First-principles data

CuPdO3 (space group P-1) by Meep, on r2SCAN+U with the gap of HSE06 -> polarization extinction ratio (PER) of the wire grid at 248 nm 34.6 dB, 248 nm transmittance as a wire-grid polarizer 45 %
Ni3ZnAlGe5 (space group Immm), (121) surface, no spin by r²SCAN -> surface energy per unit area 0.90 J m⁻²
Cs7LiPb8 (space group Pa-3), temperature: 300 by Boltzmann equation in r2SCAN+rVV10 -> average κ_lat (r2SCAN+vdW, 300 K) 0.12 W m-1 K-1, minimum over directions of the lattice thermal conductivity κl at 300 K from r2SCAN Boltzmann transport 0.12 W m-1 K-1, ratio of maximum to minimum directional lattice thermal conductivity at 300 K from the Boltzmann transport equation with the r2SCAN functional 1.00, mean relative phonon linewidth at 300 K (BTE, r2SCAN) 6.90 %, fraction of the phonon thermal conductivity carried by interband tunneling at 300 K (r2SCAN BTE) 56.22 %
Ag4PbP12 (space group P21/c) by r²SCAN -> total magnetic moment per atom 0.00 μ_B/atom
Be2SiS4 (space group I-4) by HSE -> theoretical E_gap 3.51 eV
VMoO5 (space group P4/n) by r2SCAN+rVV10 -> total magnetic moment per atom 0.00 μ_B/atom
NiB4O7 (space group Ama2, orthorhombic) by r2SCAN+U -> bulk modulus B0 216 GPa
LiLu2AgMg8S12 (space group Pm, monoclinic) by r²SCAN -> density ρ 3.79 g/cm^3, decomposition energy ΔEd (compound minus competing phases) 37 meV/atom, E_coh 4.26 eV per atom
SrW2O6 (space group C2/m, monoclinic) by Boltzmann equation in r2SCAN+U -> r2SCAN+U coherence fraction κC/(κP + κC) at 300 K 5 %, mode-averaged phonon linewidth normalized by frequency at 300 K in r2SCAN with a Hubbard U correction 2.1 %
CsBiSc2O6 (space group R-3, rhombohedral) by r²SCAN -> heat of formation -2.48 eV per atom
V2O5 (space group P4/n, tetragonal), wavelength: 248, thickness: 2000, diameter: 80, bias: 5, gap: HSE06, bands: semilocal by HSE06, without spin-orbit coupling -> theoretical bandgap of the photodiode absorber 2.56 eV
MgAl3B8 (space group P6/mmm, hexagonal) by r²SCAN -> shear elastic modulus 125 GPa, Young's modulus 308 GPa
Cu4Zn3Si (space group R-3m, rhombohedral), start: r²SCAN by G0W0@r2SCAN -> τe at 2 eV (G₀W₀) 20.6 fs, mean free path for inelastic scattering of 2 eV electrons at the G0W0 level 20.3 nm, G0W0 hole lifetime at 2 eV 18.3 fs, hole IMFP at 2 eV (G0W0) 13.3 nm, mean free path for inelastic scattering of 5 eV electrons at the G0W0 level 4.0 nm
Cd2ZnInGaAs2Se2S (space group Cm, monoclinic) by r²SCAN -> bulk modulus B0 60 GPa
ScMo2C2H (space group Immm, orthorhombic), (150) facet by GGA-PBEsol -> surface energy per unit area 2.01 J m⁻²
MgAl3GeN5 (space group Pmn21) by r2SCAN, of the electrons alone, at long wavelengths -> linear birefringence 0.044, refraction index 2.091